First-principles data

## ZnSrAsF (P4/nmm)
HSE06 hybrid DFT results
calculated bandgap energy: 1.50 eV